Simulation summary

| Formula | Symmetry | Method | Width of the hyperbolic range of photon energy [eV] | Chroma C* | Lightness L* | Redness a* | Yellowness b* | Least plasma energy over polarisations [eV] |
|---|---|---|---|---|---|---|---|---|
| TaVC2 | R-3m | r2SCAN | 0.00 | 5 | 73 | 1 | 5 | 4.45 |
| ordered Ba0.5Ca0.5Ni2P2 | P4/mmm | r2SCAN | 0.00 | 12 | 69 | -11 | 4 | 2.36 |
| Nb6AlSn | Pm-3 | r2SCAN | 0.00 | 2 | 80 | 2 | 1 | 3.78 |
| CaScNi2As2 | P63/mmc | r2SCAN | 0.00 | 3 | 70 | 1 | -3 | 3.20 |